DFT results

| formula | case | method | remark | segregation energy from the film's middle (negative if favorable) [eV per Zn] |
|---|---|---|---|---|
| unsupported (101) nanosheet comprising 6 cationic layers of t-Hf$_{0.5}$Zr$_{0.5}$O$_2$ (P42/nmc) | 3.6 × 3.6 × 5.2 Å indexing cell, Hf,Zr alternating planes, bare, 1 Zn_Hf with 1 V_O per 45 Å² cell, dopants in the sub-surface cation layer | one-shot HSE06 on r2SCAN+rVV10 orbitals and geometries | the same calculation in r2SCAN+rVV10 missed its lab check; the doped film is only metastable; the doped film is only metastable with the dopants in the middle; includes a rearrangement of a face with the dopants in the middle | -1.002 |